P4/mmm K2PtCl4(201) on F-43m InP(110) by r2SCAN+rVV10 with HSE06 band edges -> valence offset (film less substrate) -1.74 eV, conduction offset (film less substrate) -0.0552 eV
cubic MgSe₂ (110) with a cubic HfO₂ (110) overlayer by r2SCAN+rVV10 -> work of separation 1.41 J/m², shortest distance across 1.87 Å, interface dipole -1.71 eV
cubic SrO (100) with a tetragonal TiAl₃ (001) overlayer, coincidence cell 2 by r2SCAN+rVV10 (remark: this method failed a lab check: work of separation) -> work of separation 1.46 J/m²
SnSe (100) [Pnma] with a monoclinic Pt₃Si (110) overlayer by r2SCAN+rVV10 (remark: this method failed a lab check: work of separation) -> work of separation 1.30 J/m²
monoclinic Ag₂SiS₃ (001)/tetragonal BaTiO₃ (100) by r2SCAN+rVV10 with HSE06 band edges -> valence offset (film less substrate) 2.04 eV, conduction offset (film less substrate) 1.26 eV
cubic InP (110)/rhombohedral RbErS₂ (101̄4) by r2SCAN+rVV10 with HSE06 band edges (remark: 4f levels left out) -> valence offset (film less substrate) 0.833 eV, conduction offset (film less substrate) -0.948 eV
P63/mmc LiO(0001) on P3221 SiO2(10-10) by r2SCAN+rVV10 -> shortest distance across 1.60 Å
trigonal La₂O₂Se (0001)/tetragonal CuInSe₂ (101) by r2SCAN+rVV10 with HSE06 band edges -> valence offset (film less substrate) -0.363 eV, conduction offset (film less substrate) 2.16 eV
cubic RbAu (110) with a tetragonal CuAl₂ (101) overlayer by r2SCAN+rVV10 (remark: this method failed a lab check: work of separation) -> work of separation 1.35 J/m²
Pmc21 AlInN2(110) [wurtzite (10-10)] on Pmn21 AgCd2GaS4(110) by r2SCAN+rVV10 -> work of separation 1.13 J/m², shortest distance across 2.22 Å, interface dipole -0.734 eV
Cu(001) on HfN(001) (rock salt structure) by r2SCAN+rVV10 -> work of separation 2.66 J/m², work of adhesion (at most twice the metal's surface energy) 2.66 J/m², contact angle 71.4 degrees, spacing 2.34 Å
Fm-3m Au(110) on R-3m KNdS2(10-14) by r2SCAN+rVV10 with HSE06 band edges (remark: this method failed a lab check: a barrier's change between two metals on one substrate; 4f levels left out) -> electron barrier 1.01 eV, hole barrier 2.06 eV
P-3m1 Ba5Nb4O15(0001) on Fd-3m Si(111) by r2SCAN+rVV10 -> shortest distance across 3.16 Å
P63/m Si3N4(10-10) on I-42d ZnSnP2(110) by r2SCAN+rVV10 with HSE06 band edges -> valence offset (film less substrate) -1.62 eV, conduction offset (film less substrate) 2.45 eV
Cmce Bi2TeO6(010) on P4/nmm SnO(001) by r2SCAN+rVV10 with HSE06 band edges -> valence offset (film less substrate) -1.49 eV, conduction offset (film less substrate) 1.23 eV
P-3m1 SrZn2P2(10-11) on Fm-3m BaO(100) by r2SCAN+rVV10 -> work of separation 0.923 J/m², shortest distance across 2.07 Å, interface dipole 2.25 eV
monoclinic SrBi₂O₄ (100)/cubic MnS (100) by r2SCAN+rVV10 with HSE06 band edges -> valence offset (film less substrate) -1.17 eV, conduction offset (film less substrate) -0.461 eV
hexagonal Ru (0001) with a cubic LaB₆ (111) overlayer by r2SCAN+rVV10 -> work of separation 3.30 J/m², shortest distance across 2.08 Å, contact potential -1.14 eV
hexagonal Sc₅Si₃ (P6₃/mcm, hexagonal), partner: Cu(001), face: (1 0 0) by DFT-r2SCAN -> work of adhesion to Cu(001) by r2SCAN 2.51 J/m², wetting ratio with Cu(001) by r2SCAN 0.719
ScSi/Si (111), with interfacial P by r2SCAN with HSE06 band edges (remark: this method failed a lab check: a barrier's change on adding atoms) -> electron barrier 0.339 eV, hole barrier 0.780 eV
PtSe₂/MoSi₂N₄ van der Waals heterostructure by r2SCAN+rVV10 with HSE06 band edges -> electron barrier from the lower sheet into the upper -0.497 eV
I4/mmm TiAl3(001) on R3c BiFeO3(11-20) by r2SCAN+rVV10 (remark: this method failed a lab check: work of separation) -> work of separation 3.03 J/m²
Fm-3m HoS(100) on P-4m2 Si3Ge(110) [diamond structure (100)] by r2SCAN+rVV10 -> shortest distance across 2.73 Å, interface dipole -2.49 eV
cubic K₂PtCl₆ (110) with a face-centered cubic Pd (111) overlayer, coincidence cell 3 by r2SCAN+rVV10 -> shortest distance across 2.41 Å, interface dipole -0.104 eV